DFT results

We ran r2SCAN+rVV10 on defect chalcopyrite CdGa2Te4 in I-4 (at 600 K) and found that its frequency below which heat is carried in 100 nm grains (50%) is 32 cm-1 and its frequency below which heat is carried in 100 nm grains (90%) is 65 cm-1.
We ran r²SCAN on Sc4N2Se3 in C2/m (at 600 K) and found that its frequency below which heat is carried in 100 nm grains (50%) is 110 cm-1 and its frequency below which heat is carried in 100 nm grains (90%) is 378 cm-1.
We ran r²SCAN on tetragonal BeZnSn2As4 in I-4, #82 (temperature: 300 K) and found that its frequency below which heat is carried in 100 nm grains (50%) is 62 cm-1 and its frequency below which heat is carried in 100 nm grains (90%) is 130 cm-1.
We ran r2SCAN+U on trigonal BaMgVF6 in P-31c, #163 (temperature: 300 K) and found that its frequency below which heat is carried in 100 nm grains (50%) is 49 cm-1 and its frequency below which heat is carried in 100 nm grains (90%) is 177 cm-1.
When orthorhombic VB4O7 in Cmcm, #63 (temperature: 300 K) is calculated with r2SCAN+U, the frequency below which heat is carried in 100 nm grains (50%) is 156 cm-1 and the frequency below which heat is carried in 100 nm grains (90%) is 429 cm-1.
We ran r2SCAN+U on trigonal YCoTeO6 in P-31c, #163 (temperature: 600 K) and found that its frequency below which heat is carried in 100 nm grains (50%) is 99 cm-1 and its frequency below which heat is carried in 100 nm grains (90%) is 262 cm-1.
When tetragonal CuZn2AlS4 in I-42m, #121 (temperature: 600 K) is calculated with r²SCAN, the frequency below which heat is carried in 100 nm grains (50%) is 52 cm-1 and the frequency below which heat is carried in 100 nm grains (90%) is 102 cm-1.
When cubic Ni4TiGeO8 in F-43m, #216 (temperature: 300 K) is calculated with r2SCAN+U, the frequency below which heat is carried in 100 nm grains (50%) is 115 cm-1 and the frequency below which heat is carried in 100 nm grains (90%) is 236 cm-1.
When tetragonal AgIn3P2Se2 in P-4m2, #115 (temperature: 300 K) is calculated with r2SCAN+rVV10, the frequency below which heat is carried in 100 nm grains (50%) is 62 cm-1 and the frequency below which heat is carried in 100 nm grains (90%) is 133 cm-1.
When double perovskite Ba2MnMoO6 (temperature: 300 K) is calculated with r2SCAN+U, the frequency below which heat is carried in 100 nm grains (50%) is 93 cm-1 and the frequency below which heat is carried in 100 nm grains (90%) is 232 cm-1.
We ran r2SCAN+U on orthorhombic CoFeTa4O12 in Cmmm, #65 (temperature: 300 K) and found that its frequency below which heat is carried in 100 nm grains (50%) is 93 cm-1 and its frequency below which heat is carried in 100 nm grains (90%) is 285 cm-1.
When monoclinic LuNbO4 (lutetium orthoniobate) in P2/c, #13 (temperature: 600 K) is calculated with r²SCAN, the frequency below which heat is carried in 100 nm grains (50%) is 85 cm-1 and the frequency below which heat is carried in 100 nm grains (90%) is 461 cm-1.